the fcc Cu Σ5(210)[001] symmetric tilt grain boundary with substitutional Cl (GB coverage of one Cl atom per 0.14 nm², uniaxial strain along the GB normal at 0 K with no lateral strain, 30-site bicrystal supercell, shortest dimension 3.6 Å, 12 Å between GBs, zero strain at the solute-free bicrystal length, positive in tension) was studied in r²SCAN (remark: not fully relaxed), where its normal stress at 25.5% strain equals 5.8 GPa and its normal stress at 27% strain equals 6.0 GPa.